[PBEsol on r2SCAN geometries] Ti3SiC2 (space group P6_3/mmc), vanadium at an interstitial site (remark: not checked against measurements): solution energy of V relative to bulk V = 2.09 eV
[r²SCAN] CoSi2 (space group Fm-3m), K on Co's site (remark: not checked against measurements): solution energy of K relative to bulk K and bulk Co = 6.51 eV
[PBEsol on r2SCAN geometries] Mo2C (space group Pbcn), Fe on C's site, rich limits set by the pure elements or spontaneous vacancies, ignoring other compounds (remark: not checked against measurements): solution energy of Fe under Mo-rich conditions, relative to bulk Fe = 3.40 eV, solution energy of Fe under C-rich conditions, relative to bulk Fe = 4.01 eV
[optB86b-vdW on r2SCAN geometries] TaB2 (space group P6/mmm), Ta-site Ca (remark: not checked against measurements): solution energy of Ca relative to bulk Ca and bulk Ta = 0.05 eV